Computed values

According to r2SCAN+rVV10, Bi2GeTe4 in #166 has an E_vac − E_CBM (monolayer) of 4.12 eV, a monolayer thickness t (top to bottom atomic plane) of 11.00 Å, a monolayer strain on release from the crystal of -0.3 %, a bulk interlayer spacing of 13.97 Å and a minimum interlayer atom–atom distance of 3.92 Å.
According to r2SCAN+rVV10, Se2TeZr in #11 has an E_vac − E_CBM (monolayer) of 4.95 eV, a monolayer thickness t (top to bottom atomic plane) of 6.87 Å, a monolayer strain on release from the crystal of 0.0 %, a bulk interlayer spacing of 9.78 Å and a minimum interlayer atom–atom distance of 4.04 Å.
At the r2SCAN+rVV10 level, Bi2Te2S in R-3m shows an E_vac − E_CBM (monolayer) of 4.46 eV, a monolayer thickness t (top to bottom atomic plane) of 7.04 Å, a monolayer strain on release from the crystal of -0.3 %, a bulk interlayer spacing of 10.18 Å and a minimum interlayer atom–atom distance of 4.01 Å.
At the r2SCAN+rVV10 level, Co2PdS12Ta4 in #12 shows an E_vac − E_CBM (monolayer) of 5.82 eV, a monolayer thickness t (top to bottom atomic plane) of 5.04 Å, a bulk interlayer spacing of 6.25 Å and a minimum interlayer atom–atom distance of 3.32 Å.
According to r2SCAN+rVV10, BrI2Pu in #71 has an E_vac − E_CBM (monolayer) of 5.15 eV, a monolayer total magnetic moment of 5 μB per formula unit, a monolayer thickness t (top to bottom atomic plane) of 4.33 Å, a bulk interlayer spacing of 6.46 Å and a minimum interlayer atom–atom distance of 4.23 Å.
According to r2SCAN+rVV10, Cu3F2O6Te2 in #12 has an E_vac − E_CBM (monolayer) of 4.28 eV, a monolayer thickness t (top to bottom atomic plane) of 4.75 Å, a bulk interlayer spacing of 6.39 Å and a minimum interlayer atom–atom distance of 2.60 Å.
At the r2SCAN+rVV10 level, C22H24Eu2O16 in #2 shows an E_vac − E_CBM (monolayer) of 5.97 eV, a monolayer total magnetic moment of 6 μB per formula unit, a monolayer thickness t (top to bottom atomic plane) of 12.63 Å, a bulk interlayer spacing of 9.27 Å and a minimum interlayer atom–atom distance of 1.65 Å.
At the r2SCAN+U+rVV10 level, Mn2O6Pd in #162 shows an E_vac − E_CBM (monolayer) of 6.30 eV, a monolayer thickness t (top to bottom atomic plane) of 1.93 Å, a monolayer strain on release from the crystal of -0.2 %, a bulk interlayer spacing of 4.37 Å and a minimum interlayer atom–atom distance of 2.90 Å.
At the r2SCAN+rVV10 level, SbOSe in C2 shows an E_vac − E_CBM (monolayer) of 3.47 eV, a monolayer thickness t (top to bottom atomic plane) of 1.86 Å, a bulk interlayer spacing of 4.27 Å and a minimum interlayer atom–atom distance of 3.13 Å.
According to r2SCAN+rVV10, ErMo(CN)8·4H2O in #129 (remark: 4f levels left out) has an E_vac − E_CBM (monolayer) of 5.90 eV, a monolayer thickness t (top to bottom atomic plane) of 7.07 Å, a monolayer strain on release from the crystal of -3.8 %, a bulk interlayer spacing of 7.66 Å and a minimum interlayer atom–atom distance of 1.83 Å.
According to r2SCAN+rVV10, Al2Mg2Te5 in #164 has an E_vac − E_CBM (monolayer) of 3.33 eV, a monolayer thickness t (top to bottom atomic plane) of 13.89 Å, a monolayer strain on release from the crystal of 0.0 %, a bulk interlayer spacing of 17.47 Å and a minimum interlayer atom–atom distance of 4.32 Å.
According to r2SCAN+rVV10, Cu2MoSe4 in P-42m has an E_vac − E_CBM (monolayer) of 4.36 eV, a monolayer thickness t (top to bottom atomic plane) of 2.81 Å, a monolayer strain on release from the crystal of 0.0 %, a bulk interlayer spacing of 5.48 Å and a minimum interlayer atom–atom distance of 3.78 Å.
According to r2SCAN+rVV10, P2S8Te in #12 has an E_vac − E_CBM (monolayer) of 4.86 eV, a monolayer thickness t (top to bottom atomic plane) of 3.29 Å, a bulk interlayer spacing of 5.31 Å and a minimum interlayer atom–atom distance of 3.35 Å.
According to r2SCAN+rVV10, Ce(SO4)2·4H2O in #70 has an E_vac − E_CBM (monolayer) of 5.95 eV, a monolayer thickness t (top to bottom atomic plane) of 5.11 Å, a bulk interlayer spacing of 6.67 Å and a minimum interlayer atom–atom distance of 1.67 Å.
According to r2SCAN+rVV10, FrO3Sb in #148 has an E_vac − E_CBM (monolayer) of 0.75 eV, a monolayer thickness t (top to bottom atomic plane) of 5.95 Å, a monolayer strain on release from the crystal of -0.4 %, a bulk interlayer spacing of 8.52 Å and a minimum interlayer atom–atom distance of 4.08 Å.
According to r2SCAN+rVV10, F5SbSn in #57 has an E_vac − E_CBM (monolayer) of 1.85 eV, a monolayer thickness t (top to bottom atomic plane) of 4.56 Å, a bulk interlayer spacing of 4.64 Å and a minimum interlayer atom–atom distance of 2.89 Å.
At the r2SCAN+rVV10 level, Br2Cl6Os in #14 shows an E_vac − E_CBM (monolayer) of 6.01 eV, a monolayer total magnetic moment of 2 μB per formula unit, a monolayer thickness t (top to bottom atomic plane) of 3.51 Å, a bulk interlayer spacing of 5.82 Å and a minimum interlayer atom–atom distance of 3.57 Å.
At the r2SCAN+rVV10 level, SeSn in #62 shows an E_vac − E_CBM (monolayer) of 3.25 eV, a monolayer thickness t (top to bottom atomic plane) of 2.93 Å, a bulk interlayer spacing of 5.76 Å and a minimum interlayer atom–atom distance of 3.48 Å.
According to r2SCAN+rVV10, CrGeTe3 in R-3 has an E_vac − E_CBM (monolayer) of 4.47 eV, a monolayer total magnetic moment of 3 μB per formula unit, a monolayer thickness t (top to bottom atomic plane) of 3.46 Å, a monolayer strain on release from the crystal of -0.3 %, a bulk interlayer spacing of 6.92 Å and a minimum interlayer atom–atom distance of 4.11 Å.
At the r2SCAN+rVV10 level, CmBr3 in #63 shows an E_vac − E_CBM (monolayer) of 4.13 eV, a monolayer thickness t (top to bottom atomic plane) of 4.33 Å, a bulk interlayer spacing of 6.33 Å and a minimum interlayer atom–atom distance of 3.87 Å.
According to r2SCAN+rVV10, C10H11CoNO8 in #4 has an E_vac − E_CBM (monolayer) of 4.71 eV, a monolayer thickness t (top to bottom atomic plane) of 12.24 Å, a bulk interlayer spacing of 10.86 Å and a minimum interlayer atom–atom distance of 1.52 Å.
At the r2SCAN+U+rVV10 level, F6HfMn in #12 shows an E_vac − E_CBM (monolayer) of 2.62 eV, a monolayer total magnetic moment of 5 μB per formula unit, a monolayer thickness t (top to bottom atomic plane) of 2.59 Å, a bulk interlayer spacing of 4.10 Å and a minimum interlayer atom–atom distance of 2.81 Å.
At the r2SCAN+rVV10 level, PuH2Br in R-3m shows an E_vac − E_CBM (monolayer) of 4.69 eV, a monolayer thickness t (top to bottom atomic plane) of 7.24 Å, a monolayer strain on release from the crystal of 0.0 %, a bulk interlayer spacing of 10.37 Å and a minimum interlayer atom–atom distance of 3.83 Å.
According to r2SCAN+rVV10, C20H16N4O16Yb2 in #2 has an E_vac − E_CBM (monolayer) of 4.68 eV, a monolayer thickness t (top to bottom atomic plane) of 17.60 Å, a bulk interlayer spacing of 11.59 Å and a minimum interlayer atom–atom distance of 1.68 Å.
According to r2SCAN+rVV10, Br4ORbU in #12 has an E_vac − E_CBM (monolayer) of 5.41 eV, a monolayer thickness t (top to bottom atomic plane) of 3.81 Å, a bulk interlayer spacing of 6.39 Å and a minimum interlayer atom–atom distance of 3.86 Å.
According to r2SCAN+rVV10, Se2Ta in #194 has an E_vac − E_CBM (monolayer) of 5.38 eV, a monolayer thickness t (top to bottom atomic plane) of 3.35 Å, a monolayer strain on release from the crystal of 0.0 %, a bulk interlayer spacing of 6.54 Å and a minimum interlayer atom–atom distance of 3.77 Å.
At the r2SCAN+rVV10 level, AgTa2F12 in P-1 shows an E_vac − E_CBM (monolayer) of 8.11 eV, a monolayer total magnetic moment of 1 μB per formula unit, a monolayer thickness t (top to bottom atomic plane) of 7.76 Å, a bulk interlayer spacing of 8.51 Å and a minimum interlayer atom–atom distance of 2.80 Å.
According to r2SCAN+rVV10, C30H28Co2N6O10 in P-1 has an E_vac − E_CBM (monolayer) of 2.45 eV, a monolayer thickness t (top to bottom atomic plane) of 6.14 Å, a bulk interlayer spacing of 4.85 Å and a minimum interlayer atom–atom distance of 1.82 Å.
At the r2SCAN+rVV10 level, CoGeTe3 in R-3 shows an E_vac − E_CBM (monolayer) of 4.40 eV, a monolayer thickness t (top to bottom atomic plane) of 3.13 Å, a monolayer strain on release from the crystal of -0.3 %, a bulk interlayer spacing of 6.66 Å and a minimum interlayer atom–atom distance of 4.11 Å.
At the r2SCAN+rVV10 level, S3Sc2 in #164 shows an E_vac − E_CBM (monolayer) of 5.03 eV, a monolayer thickness t (top to bottom atomic plane) of 5.83 Å, a monolayer strain on release from the crystal of 0.0 %, a bulk interlayer spacing of 8.99 Å and a minimum interlayer atom–atom distance of 3.83 Å.
At the r2SCAN+rVV10 level, PbS in Pnma shows an E_vac − E_CBM (monolayer) of 2.53 eV, a monolayer thickness t (top to bottom atomic plane) of 2.87 Å, a bulk interlayer spacing of 5.89 Å and a minimum interlayer atom–atom distance of 3.38 Å.
According to r2SCAN+U+rVV10, Cl6NiPt in #163 has an E_vac − E_CBM (monolayer) of 5.32 eV, a monolayer total magnetic moment of 2 μB per formula unit, a monolayer thickness t (top to bottom atomic plane) of 2.67 Å, a monolayer strain on release from the crystal of 0.0 %, a bulk interlayer spacing of 5.67 Å and a minimum interlayer atom–atom distance of 3.60 Å.